Simulation summary

silicon carbide (space group P6₃mc), interstitial lithium at the basal 30° Shockley partial with an carbon core, 4H polytype, Burgers vector 1/3⟨1-100⟩, line along ⟨11-20⟩, glide plane (0001), core structure: glide set, with its core atoms paired along the line, one defect per 12.3 Å of line
functional: r²SCAN
remark: this method missed its lab check in Si
defect–dislocation binding energy for q = +1, positive for attraction: 0.54 eV

silicon (space group Fd-3m), interstitial Mn at the perfect 60° dislocation, Burgers vector 1/2⟨110⟩, line along ⟨110⟩, glide plane (111), core structure: glide set, with a 5/7 ring and its core atoms paired along the line, one defect per 15.4 Å of line
functional: HSE06 on r2SCAN geometries
remark: the same calculation in r2SCAN missed its lab check
defect–dislocation binding energy for q = +1, positive for attraction: 0.76 eV

indium phosphide (space group F-43m), H_i at the In core of the perfect 60° dislocation, Burgers vector 1/2⟨110⟩, line along ⟨110⟩, glide plane (111), core structure: glide set, with a 5/7 ring and a single period, one defect per 16.7 Å of line
functional: HSE06 on r2SCAN geometries
remark: the same calculation in r2SCAN missed its lab check in Si; includes the potential of a charged line, which depends on the cell
defect–dislocation binding energy for q = +1, positive for attraction: 0.55 eV
defect–dislocation binding energy for q = -1, positive for attraction: 1.41 eV

Ta (space group Im-3m), Re on Ta's site at the 1/2⟨111⟩ screw dislocation, Burgers vector 1/2⟨111⟩, line along ⟨111⟩, one defect per 8.5 Å of line
functional: GGA-PBEsol
remark: the same calculation in r2SCAN missed its lab check; only the best place tried, as it's hardly bound or is repelled
binding energy to the dislocation (positive = attractive): -0.04 eV

gallium arsenide (space group F-43m), Zn_Ga at the Ga core of the Lomer edge dislocation, Burgers vector 1/2⟨110⟩, line along ⟨110⟩, glide plane (001), core structure: 5/7 ring, one defect per 16.0 Å of line
functional: r²SCAN
remark: this method missed its lab check in Si; may be much too strong, as the cell's other dislocations add to the shear; includes the potential of a charged line, which depends on the cell; the crystal between the cell's cores is strongly sheared
binding energy to the dislocation (positive = attractive) at a Fermi level 0.24 eV above the VBM: 0.07 eV
binding energy to the dislocation (positive = attractive) at a Fermi level 0.37 eV above the VBM: 0.07 eV